Calculated properties

Compound  Symmetry  System  Theory  Remark  Result
Fe5Co2Pt  R3m  +3% biaxial strain in the (0001) plane  PBEsol  -  lattice constant a 4.159 Å; lattice constant c 19.56 Å; density 10.07 g/cm³; mean distance to the nearest neighbour 2.377 Å; shortest distance from Pt to its first shell of neighbours 2.519 Å; longest distance from Pt to its first shell of neighbours 2.904 Å
NiPd2CuSn2  Immm  -  PET-OMat-S (machine-learned potential)  without LO-TO splitting  top optical phonon 203 cm⁻¹
monoclinic Y$_2$WMoGe$_2$C  Cm  -3% uniaxial strain along [001]  r²SCAN  -  longest distance from Ge to its first shell of neighbours 2.620 Å; mean transverse strain 0.874 %
tetragonal Al$_2$BP$_2$As  I$\bar{4}$m2  -  HSE06  -  calculated smallest direct gap 1.617 eV